With ωB97M-V//PBE0-D3(BJ), we obtain for the gas-phase reaction Zr(nPr)(NMe2)3 → ZrH(NMe2)3 + propene (remark: not checked against measurements) an enthalpy of activation at 298 K (one step) of 127.6 kJ mol⁻¹, a Gibbs free energy of activation at 298 K and 1 bar (one step) of 131 kJ mol⁻¹, a Gibbs free energy of activation at 500 K and 1 bar (one step) of 132 kJ mol⁻¹ and a Gibbs free energy of activation at 700 K and 1 bar (one step) of 134 kJ mol⁻¹.

With RPBE on rescaled rev-vdW-DF2 geometries, we obtain for Pt in place of one Rh atom in the top plane of the Rh(100) surface (remark: the same calculation in rev-vdW-DF2 missed its lab check on pure metals) a substitutional energy of Pt at the Rh site (μ_Pt and μ_Rh from the pure solids) of -0.39 eV and an impurity segregation energy, E(this site) − E(same site type 3.7 Å deep) of -0.31 eV.